[DFT-PBE] NbP [I41md], -1.5% biaxial strain in the (110) plane: lowest optical-branch frequency at the BZ center (negative for an imaginary mode) = 183.6 cm⁻¹
[MACE-MPA-0 (machine-learned potential)] CuCdC2O6 [R-3, rhombohedral]: lowest optical-branch frequency at the BZ center (negative for an imaginary mode) = 109.8 cm⁻¹
[PET-MAD-S 1.6 (machine-learned potential)] Sn2Ge2SSe3 [R-3m, rhombohedral]: lowest optical-branch frequency at the BZ center (negative for an imaginary mode) = -101.6 cm⁻¹
[MACE-MPA-0 (machine-learned potential)] RhIr5Al6 [P4/mmm]: lowest optical-branch frequency at the BZ center (negative for an imaginary mode) = 53.00 cm⁻¹
[ADP (force field)] hcp niobium [P63/mmc, hexagonal] (remark: doubtful: it relaxed to a cell whose proportions differ from the given one's by over 8%): lowest optical-branch frequency at the BZ center (negative for an imaginary mode) = 16.50 cm⁻¹
[PET-OMat-S+D3(BJ) (machine-learned potential)] InGaAlP3 [Cm, monoclinic]: lowest optical-branch frequency at the BZ center (negative for an imaginary mode) = 74.56 cm⁻¹
[SevenNet-l3i5 (machine-learned potential)] LaAu [Cmcm, orthorhombic]: lowest optical-branch frequency at the BZ center (negative for an imaginary mode) = 36.89 cm⁻¹
[SevenNet-l3i5 (machine-learned potential)] Ta2MoOs [Fm-3m, cubic], +3% biaxial (001) strain at constant perpendicular cell length: lowest optical-branch frequency at the BZ center (negative for an imaginary mode) = 69.42 cm⁻¹
[DFT (LDA)] boron nitride (BN) [P63/mmc, hexagonal]: lowest optical-branch frequency at the BZ center (negative for an imaginary mode) = 37.54 cm⁻¹
[DFT-PBE] GaAlAsSb [R3m, rhombohedral], +2% biaxial (0001) strain at constant perpendicular cell length: lowest optical-branch frequency at the BZ center (negative for an imaginary mode) = 54.05 cm⁻¹
[PET-OMat-S (machine-learned potential)] ScInN2 [R-3m, rhombohedral], biaxially strained by +2.4% in the (0001) plane: lowest optical-branch frequency at the BZ center (negative for an imaginary mode) = 126.3 cm⁻¹
[DFT-r2SCAN] LiMgPtSn [F-43m]: lowest optical-branch frequency at the BZ center (negative for an imaginary mode) = 116.0 cm⁻¹